Simulation summary

crystal  case  functional  remark  K_VRH [GPa]  shear modulus (Voigt–Reuss–Hill average) [GPa]
polar orthorhombic (Pca2_1) Hf0.5Zr0.5O2, Al on 12.5% of cation sites, Si on 6.25% of cation sites, compensating O vacancies on 3.12% of O sites  cell and ions relaxed to zero stress, single Hf13Zr13Al4Si2O62 SQS cell  DFT-LDA  not checked against measurements; uncertain, as one strain is very soft  198  72
polar orthorhombic (Pca21) Hf0.5Zr0.5O2 with Co on 3.12% of the cation sites and compensating vacancies on 1.56% of the O sites  stress-free, one quasi-random Zr16Hf15CoO63 cell  DFT (PBEsol)  not checked against measurements  203  100
polar orthorhombic (Pca21) ZrO2 with Y on 6.25% of the cation sites, Ga on 6.25% of the cation sites and compensating vacancies on 3.12% of the O sites  stress-free, one quasi-random Zr28Y2Ga2O62 cell  DFT (PBEsol)  not checked against measurements  197  82
Pca2₁ HfO2 with 12.5% B on cation sites, compensated by vacancies on 3.12% of O sites  cell and ions relaxed to zero stress, single Hf28B4O62 SQS cell  r²SCAN+rVV10  not checked against measurements  181  85
Pca2₁ Hf0.5Zr0.5O2 with 12.5% Cr on cation sites, compensated by vacancies on 3.12% of O sites  cell and ions relaxed to zero stress, single Hf14Zr14Cr4O62 SQS cell  HSE06 hybrid DFT  not checked against measurements  169  90
polar orthorhombic (Pca21) HfO2 with Lu on 12.5% of the cation sites and compensating vacancies on 3.12% of the O sites  stress-free, one quasi-random Hf28Lu4O62 cell  r²SCAN+rVV10  not checked against measurements  217  96
Ni-doped tetragonal (P42/nmc) ZrO2 with Ni on 9.38% of cation sites and compensating vacancies on 4.69% of O sites  cell and ions relaxed to zero stress, single Zr29Ni3O61 SQS cell  r²SCAN+rVV10  not checked against measurements  184  58
Pca2₁ Hf0.5Zr0.5O2 with 18.8% Dy on cation sites, compensated by vacancies on 4.69% of O sites  cell and ions relaxed to zero stress, single Hf13Zr13Dy6O61 SQS cell  r²SCAN+rVV10  not checked against measurements; the polar phase is strongly distorted; a more distorted form of the stress-free polar phase is lower; uncertain, as one strain is very soft  192  77
monoclinic ZrO2, space group P21/c, with Ga on 6.25% and Ta on 6.25% of cation sites  cell and ions relaxed to zero stress, single Zr28Ga2Ta2O64 SQS cell  r²SCAN+rVV10  not checked against measurements  181  84
Al/Ta co-substituted Pca2₁ ZrO2 (Al on 12.5% of cation sites, Ta on 12.5% of cation sites)  cell and ions relaxed to zero stress, single Zr24Al4Ta4O64 SQS cell  DFT-LDA  not checked against measurements; uncertain, as one strain is very soft  189  88
tetragonal (P42/nmc) ZrO2 with Sc on 18.8% of the cation sites and compensating vacancies on 4.69% of the O sites  stress-free, one quasi-random Zr26Sc6O61 cell  r²SCAN+rVV10  not checked against measurements  203  82
Ga/Ta co-substituted Pca2₁ Hf0.5Zr0.5O2 (Ga on 6.25% of cation sites, Ta on 6.25% of cation sites)  cell and ions relaxed to zero stress, single Hf14Zr14Ga2Ta2O64 SQS cell  DFT-LDA  not checked against measurements  218  107